Simulation summary

Calculations on the aqueous cleavage of the Si-Si bond of Si(OH)F-Si on an edge of a ten-atom cage cut from silicon and capped with H, as on a (100) face (a cluster model of silicon) by HF (3 further explicit waters, etchant at 1 mol/L, associative path) with ωB97M-V/SMD//B3LYP-D4 (remark: this method missed its lab check; the change with temperature is unreliable) yield a Gibbs energy barrier at 80 °C (largest rise from the reactants or any minimum reached first) of 60.6 kJ/mol and a log10 of the Eyring rate per bond in s⁻¹ (80 °C, 1 mol/L of etchant) of 3.9. With ωB97M-V/SMD//B3LYP-D4, we obtain for the Si–C bond-breaking reaction of Si(CH$_{2}$SiH$_{3}$)$_{2}$(OH)-CH$_{2}$SiH$_{3}$ (a cluster modeling SiC or SiCO) with F⁻ in water (3 extra explicit H2O, [etchant] = 1 M, associative pathway) (remark: this method missed its lab check; the change with temperature is unreliable) a Gibbs energy barrier at 80 °C (largest rise from the reactants or any minimum reached first) of 156.6 kJ/mol and a log10 of the Eyring rate per bond in s⁻¹ (80 °C, 1 mol/L of etchant) of -10.3. With ωB97M-V/SMD//B3LYP-D4, we obtain for acetic acid-induced In–P scission in In(OH)$_{2}$(H$_{2}$O)-PH$_{2}$ (a cluster mimicking InP) in aqueous medium (explicit solvation by 3 further H2O, 1 mol dm⁻³ etchant, mechanism in which the metal first coordinates the new ligand) (remark: this method missed its lab check; the change with temperature is unreliable; the metal has fewer neighbors than in many solids, so may react far more easily than its film; the metal may hold too few waters; ωB97M-V's barriers on metals are below measured ones) a Gibbs energy barrier at 80 °C (largest rise from the reactants or any minimum reached first) of 102.2 kJ/mol and a log10 of the Eyring rate per bond in s⁻¹ (80 °C, 1 mol/L of etchant) of -2.3. Calculations on aqueous-phase HF attack cleaving the Nb–N linkage of the NbO(OH)2-NHNbO(OH)2 cluster representing an oxidized niobium nitride surface (explicit solvation by 3 further H2O, 1 mol dm⁻³ etchant, mechanism in which the metal first coordinates the new ligand) with ωB97M-V/SMD//B3LYP-D4 (remark: this method missed its lab check; the change with temperature is unreliable; the metal has fewer neighbors than in many solids, so may react far more easily than its film; the metal may hold too few waters; ωB97M-V's barriers on metals are below measured ones; forms with a further bridge, which can be much lower, were left out) yield a Gibbs energy barrier at 80 °C (largest rise from the reactants or any minimum reached first) of 42.4 kJ/mol and a log10 of the Eyring rate per bond in s⁻¹ (80 °C, 1 mol/L of etchant) of 6.6.